Simulation summary

r2SCAN+rVV10 run on Li-Hf codoped zincblende AlN with 12.5% and 25% of the cations replaced, respectively, unstressed, disorder represented by a single Al30Hf12Li6N48 quasirandom cell finished: volume per cation = 23.32 Å^3
r²SCAN run on β-Ga2O3 (C2/m), Al on Ga's site next to a vacancy of O, on the O site with 3 Ga neighbours at a mean 1.91 Å and the Ga site with 6 O neighbours at a mean 2.00 Å, net spin 1 μB at charge +1 and 0 μB at charge 0, in a metastable form at charge 0 (remark: one charge is never the lowest (negative U); the pair isn't bound at some charges; the host also self-traps holes; such energies were too low in their lab check) finished: vertical emission energy for recombination of a valence band hole with the defect in charge state 0 = 0.35 eV
r²SCAN run on rutile (TiO2), substitutional Os impurity at the Ti site, spin state with total moment 2 μB for defect charge 0 and 1 μB for defect charge -1 (remark: depends on the cell's size; the host also self-traps holes; such barriers missed their lab check, and real ones can be far lower) finished: classical activation energy for hole capture at charge -1, from the CC diagram = 1.02 eV
r²SCAN run on diffusive transport of tantalum along the Σ3[1-10](111) symmetric tilt GB in rhodium (fcc) (remark: this method missed its lab check) finished: E_m(Ta_Rh–V_Rh) along [1-10] = 1.95 eV, E_m(Ta_Rh–V_Rh) along [11-2] = 1.95 eV
harmonic transition-state theory on optB88-vdW//rev-vdW-DF2 run on CHCHCCHCCH* dissociation into CHCCHCCH* and CH* on Ir(100) (remark: the same calculation in rev-vdW-DF2 missed its lab check on barriers) finished: log10 of the forward rate coefficient in s⁻¹ at 200 °C = 1.5, log10 of the forward rate coefficient in s⁻¹ at 300 °C = 3.6, log10 of the forward rate coefficient in s⁻¹ at 400 °C = 5.0, lg(k_rev/s⁻¹) at 300 °C, site-normalised, unit coverages = 2.4
PBEsol on HSE06 geometries run on monoclinic HfO2 (P21/c, #14), La–Li defect pair (La(Hf)–Li(i)), charge +2, spin 1, about C1 symmetry, nucleus: O with 2 Hf at 2.05 to 2.10 Å, 1 O at 2.10 Å and 1 La at 2.35 Å, 3.31 Å from the atom with the most spin finished: isotropic ¹⁷O hyperfine constant A_iso = -17.9 MHz, anisotropic ¹⁷O hyperfine coupling constant b (A∥ = a + 2b) = -33.0 MHz, C_Q(¹⁷O) = -6.16 MHz, Voronoi atomic spin population ρ = 0.408 electrons
r2SCAN + T-matrix and Boltzmann transport run on 4H-SiC, substitutional W impurity at the C site, 4H, h-site C, charge +3, 1 unpaired electron, W relaxed away from the site like an interstitial beside a vacancy, defect density 1e20 cm⁻³, without free-carrier scattering, averaged over crystal directions (remark: this method missed its lab check on dopants that give free carriers; the defect's scattering is probably a little low; leaves out scattering by the defect's spin or reorientation) finished: phonon heat conductivity at a temperature of 200 K = 120 W/(m K), phonon heat conductivity at a temperature of 400 K = 70.5 W/(m K), phonon heat conductivity at a temperature of 600 K = 54.6 W/(m K)
PBEsol ΔSCF on r2SCAN+rVV10 geometries run on clean (0001) surface of β-Si3N4, N atom (bonded to 2 C and Si, and to Si of the surface; N-C 1.49 to 1.51 Å, N-Si 2.13 Å, N-surface Si 1.81 Å) of intact adsorbed SiH2(NEt2)2, adsorbed at an areal density of 0.67/nm² (remark: its lab check passed, but had no case like this; the surface is metastable, as it has a lower form; partly dissociated, with a bond stretched by over 18%; at best metastable, as a reacted form is lower) finished: N 1s binding energy (referenced to the vacuum level of the adsorbate-free surface, calibrated to one measured line) = 404.82 eV, N 1s binding energy shift relative to the substrate peak = 2.00 eV
r2SCAN+rVV10 run on polar orthorhombic (Pca21) HfO2 with Sc on 6.25% of the cation sites and Mo on 3.12% of the cation sites, at zero stress, one Hf29Sc2MoO64 SQS realization, spatially uniform switching, roles of polar and spacer layers exchanged (remark: this method missed its lab check; another path to the same state is lower; real films switch at far lower fields) finished: intrinsic coercive field for forward switching, from the steepest slope of the energy path = 14.3 MV/cm, E_c (intrinsic, max. path slope, backward) = 14.7 MV/cm
HSE06 (relaxed in HSE06) run on Cl on O's site in amorphous In-Zn oxide (In:Zn = 1:2) (remark: a learned potential made the glass; not checked against measurements; the sites that gave a value needn't be typical) finished: site-to-site standard deviation of the oxygen vacancy filling energy (from ½Cl2, charge 0 → +1, E_F at the conduction band minimum) = 0.41 eV, site-to-site standard deviation of the oxygen vacancy filling energy (from ½Cl2, charge +2 → +1, E_F at the conduction band minimum) = 0.95 eV
RPBE//r2SCAN+rVV10 run on CoCl2(10-14), reaction Co(OH)2* → Co vacancy + Co(OH)2(g) at a top Co atom (originally bonded to 5 Cl), 1.49 nm² cell (remark: not checked against measurements; a structure isn't fully relaxed) finished: energy required for desorption of the etch product = 1.67 eV
ωB97X-D3(BJ) run on gaseous CH3B(CH3)GeH2CH3 finished: molecular dipole moment = 1.32 D
HSE run on monoclinic ZrO2 (P21/c, #14), substitutional Ir impurity at the Zr site, charge +3, spin 2, about C1 symmetry, nucleus: Ir with 6 O at 1.86 to 2.00 Å, part of the defect and with the most spin (remark: transition-metal guests' couplings missed their lab check; much of the isotropic part may be the PAW potential's error; the PAW potential made test molecules' isotropic parts too large; the orbital term is left out, and may be large; the isotropic part lacks core polarization; in a test radical the isotropic part was over 25% off the all-electron value) finished: ¹⁹³Ir isotropic hyperfine parameter a = -55.7 MHz
r2SCAN+rVV10 run on GaN(10-10) with one OH on each top Ga and one H on each top N, after adsorption of 6.1 HF per nm², surface unit cell of 0.99 nm² (remark: a rebuilt layer, which a real surface needn't reach) finished: mean net atomic charge (Bader) before modification, surface Ga that gains 2 added F neighbors = 1.75 e, average Bader charge on surface Ga atoms with 2 added F, after surface modification = 1.86 e, initial mean bond distance to back-bonded N neighbors, intact bonds, for surface Ga that takes up 2 added F = 1.946 Å, average backbond length to N after the modification for surface Ga bound to 2 of the added F (intact backbonds only) = 1.982 Å
r2SCAN + T-matrix run on zincblende GaAs (F-43m, #216), substitutional Sb impurity at the Ga site, q = +1, 1 unpaired spin (remark: not checked against measurements; the defect's scattering is probably a little low; a charged defect's resonance can depend on the cell's size; leaves out scattering by the defect's spin or reorientation) finished: lowest resonant phonon-scattering frequency, sharp or broad, from the scattering phase shifts = 1.4 THz
HSE06 on r2SCAN+rVV10 geometries run on bilayer of GaSe-type Ga2SeTe (Se-Ga-Ga-Te from the bottom) in AbbA CbbC stacking, stacking listed bottom to top, anions in uppercase (remark: not checked against measurements) finished: E_VBM(Γ) − E_vac (top side) = -5.269 eV, layer-resolved VBM weight (layer 1, numbered bottom to top) = 100 %, layer-resolved VBM weight (layer 2, numbered bottom to top) = 0.00 %, E_CBM at Γ w.r.t. the vacuum above the top surface = -3.548 eV, layer-resolved CBM weight (layer 1, numbered bottom to top) = 19 %, layer-resolved CBM weight (layer 2, numbered bottom to top) = 81 %
PBEsol ΔSCF on r2SCAN+rVV10 geometries run on hydroxylated α-Al2O3(0001) surface with 15.3 bridging OH groups per nm², Ga atom (bonded to 3 Br, and to O of the surface) of intact adsorbed GaBr3, adsorbed at an areal density of 0.73/nm² (remark: not checked against measurements) finished: Ga 2p3/2 core-level shift with respect to Ga bound to 3 Br atoms in gaseous GaBr3 = -2.65 eV
RPBE on r2SCAN geometries run on AuAl2 (Fm-3m, #225), molybdenum impurity atoms dissolved, Δμ_i ≤ 0 and vacancy E_f ≥ 0 as the only bounds on the rich limits, no limits from other compounds (remark: the same calculation in r2SCAN missed its lab check; a moment differs between the k-meshes; may not be converged with the cell's size; this route is in doubt) finished: activation energy for Al-vacancy-mediated diffusion at equilibrium under Au-rich conditions, referenced to the most stable site = 1.80 eV, Q (V_Al mechanism, equilibrium, Al-rich, from the most stable site) = 3.58 eV
r2SCAN+rVV10 run on (101)-oriented alpha-cristobalite SiO2 with 4.9 Q3 Si-OH surface sites per nm², band of the antisymmetric deformation of CH3 bonded to Si (6 modes per cell) at the reacting site before the step O-SiMe3* + MoO2Cl2 → O-MoO2Cl* + SiMe3Cl (earlier: SiMe3(NMe2) binds at O-H and loses NMe2 as HNMe2), 1.6 nm² supercell (remark: such values missed their lab check in r2SCAN+rVV10) finished: intensity-weighted band centre (harmonic) = 1455 cm-1, harmonic wavenumber after deuteration (H → D) = 1049 cm-1
ωB97M-V//ωB97X-D3(BJ) run on gas-phase dissociation HfH(NMe2)2⁺ → HfH(NMe2) + NMe2⁺ (rearranged) (remark: not checked against measurements; the spin-orbit correction may lower a closed shell slightly too much) finished: reaction energy for dissociation at 0 K = 3.98 eV
rev-vdW-DF2 run on HCOO adsorbed on Mo(110) precovered with 4.5 N(CH3)2 per nm², 1.12 nm² cell (remark: the layer rearranges into a higher form than its reference, and a lower one may exist; an adsorbed state may be short-lived) finished: nearest surface Mo distance from adsorbate O = 2.10 Å, nearest surface Mo distance from adsorbate C = 2.29 Å, longest O–C bond in the adsorbed species = 1.42 Å, length of the C–H bond in the adsorbed state = 1.10 Å
r2SCAN on HSE06 geometries run on α-quartz GeO2 (P3121), Hf on Ge's site next to a vacancy of Ge, charge -1, spin 1/2, about C1 symmetry, nucleus: O with 1 Ge at 1.70 Å and 1 Hf at 2.10 Å, part of the defect, 2.51 Å from the atom with the most spin finished: C_Q(¹⁷O) = -6.62 MHz, Voronoi atomic spin population ρ = 0.035 electrons
rev-vdW-DF2 run on Al(C2H5)3 on Al3Ta(110) with Al termination and an I precoverage of 5.0 per nm², 1.4 nm² surface supercell (remark: an adsorbed state may be short-lived) finished: longest Al–C bond in the adsorbed species = 1.99 Å, longest C–C bond in the adsorbed species = 1.54 Å
rev-vdW-DF2 run on adsorbate-free wurtzite-structure ZnO(10-10), ordered monolayer of the phosphonic acid C11H23O3P (R-PO(OH)2 → RPO3H* + H*, R = undec-10-enyl, H* on a surface anion), 2.98 molecules/nm², 1 per cell finished: n(gauche) for the tail bonds = 0 per cell, average number of bonds anchoring the adsorbate to the surface = 2 per molecule, mean molecule–substrate oxygen–zinc bond distance = 1.96 Å
transition-state theory on r2SCAN+rVV10 run on Cl adatom on bare NiAl(110) (remark: this method missed its lab check on barriers; only a scale, as the barrier is under 3 kT) finished: hopping rate per path in the easiest direction at 25 °C = 3.9e+11 s⁻¹, hopping rate per path in the easiest direction at 100 °C = 5.7e+11 s⁻¹, hopping rate per path in the easiest direction at 250 °C = 8.8e+11 s⁻¹, hopping rate per path in the easiest direction at 400 °C = 1.1e+12 s⁻¹
r²SCAN run on bixbyite In2O3 (Ia-3), Ir on In's site, on the In site with 6 O neighbours at a mean 2.18 Å, net spin 2 μB at charge +2 and 1 μB at charge +1 (remark: the host also self-traps holes; such energies were too low in their lab check) finished: vertical emission energy for recombination of a valence band hole with the defect in charge state +1 = 0.10 eV, vertical excitation energy from the VBM to the defect level, initial charge state +2 = 1.34 eV
r2SCAN+rVV10 with HSE06 band edges run on orthorhombic Sb2Se3, substitutional C impurity at the Se site, Wyckoff position 4c, coordinated by 3 Sb at an average distance of 2.87 Å (remark: a further charge may be stable) finished: most positive thermodynamically stable charge state = 4 e, lowest stable net charge = -2 e
HSE06 on r2SCAN geometries run on amorphous In-Zn-O with In:Zn = 1:1, O atom (bonded to 3 In and 1 Zn; 2.89 Å from the defect) at interstitial H (charge -1; as H on metal; nearest metals Zn at 1.6 Å, Zn at 1.6 Å, In at 2.9 Å, In at 2.9 Å and In at 3.2 Å) (remark: such values missed their lab check; a learned potential made the glass; usually not the lowest form at this charge; includes a lasting rearrangement of the glass) finished: ¹⁷O quadrupolar coupling constant C_Q = 1.82 MHz
r²SCAN run on Ni3Si (Pm-3m, #221), I interstitial, most stable site, I takes a site of Si and pushes that atom out, I next to 12 Ni, host Ni/Si displaced off the lattice sites finished: I Bader charge = 0.01 e, Bader atomic volume of iodine = 16.8 Å^3
r²SCAN run on initially bare TiN(100) slab with O in place of N at 11.2 per nm², recoil ejection of TiO from the surface, TiO kicked as a unit along the outward surface normal, shared ligands included, bound by 4 Ti-O and 3 O-Ti bonds, Ti 0.88 Å below the topmost atom, 0.71 nm² supercell, T = 0 K finished: ⟨d(Ti-O)⟩ to the surface before the kick = 2.17 Å, ⟨d(O-Ti)⟩ to the surface before the kick = 2.12 Å, intragroup Ti-O bond length before the kick = 2.06 Å, net Bader charge on the group before the kick = 0.09 e, QTAIM charge of the kicked Ti atom prior to the kick = 1.43 e, mean Bader charge on the bonded O neighbors before the kick = -1.42 e
TASK run on Si vacancy near the SiO2/Si(111) interface, 4.0 Å into the Si from interface 1, at a site bonded to 4 Si (remark: one site in one model; shallow levels aren't counted; a nearby site is lower; a lower state of another sort isn't counted) finished: stable charge state q for E_F = E_V (Si) = 0.00 e, thermodynamically stable charge state for E_F at the Si CBM = -2 e
optB88-vdW//rev-vdW-DF2 run on dissociation of adsorbed N2H4 into NH2NH* and H* on Ru(0001) bearing 1.3 2,3-dimethyl-1,3-butadiene per nm², 1.59 nm² cell, dmbd: 2,3-dimethylbutadiene (remark: the same calculation in rev-vdW-DF2 missed its lab check on clean surfaces' barriers; any barrier to entering the layer is left out) finished: transition-state energy relative to the gas-phase reactant = -0.46 eV